Simulation summary

| formula | symmetry | case | method | remark | result |
|---|---|---|---|---|---|
| FePdCu2 | P4mm | -1% uniaxial deformation along [100] | MACE-MPA-0 (machine-learned potential) | without LO-TO splitting | highest-frequency Γ mode without LO–TO splitting 229 1/cm |
| Si7C | I-42m | at a pressure of 10 GPa | sX-LDA | - | calculated direct band gap 0.537 eV |
| Mg2In2O5 | R3m | - | DFT (PBEsol) | - | mean atomic volume 13 Å³/atom |
| AlBN2 | Cm | +1% biaxial strain in the (010) plane | SCAN+rVV10 | - | mean atomic volume 9 Å³/atom |
| TiVSi | P4/nmm | -1% uniaxial deformation along [100] | HSEsol | - | DOS near EF (about ±0.2 eV) 0.405 states/eV per atom; elastic strain energy -0.587 meV per atom; uniaxial stress (+ tensile, − compressive) 1.280 GPa |
| Au2SiSe3 | Cc | - | r2SCAN meta-GGA | - | direction-averaged hole mass mh (harmonic mean) 0.641 mₑ |
| YSc2InN4 | Pmmm | - | DFT (PBEsol) | - | polycrystalline shear modulus in the Voigt-Reuss-Hill approximation 117.9 GPa; Young's modulus E in the Hill approximation 293.4 GPa; Poisson's ratio νH in the Hill approximation 0.244; aggregate compressional wave velocity VP 7.697 km s⁻¹; transverse acoustic velocity vT in polycrystalline form 4.476 km s⁻¹ |
| CaYC4 | Cmmm | +3% uniaxial deformation along [001] | r2SCAN meta-GGA | - | DOS near EF (about ±0.2 eV) 0.149 states/eV per atom; elastic strain energy 5.978 meV per atom; uniaxial stress (+ tensile, − compressive) 4.069 GPa |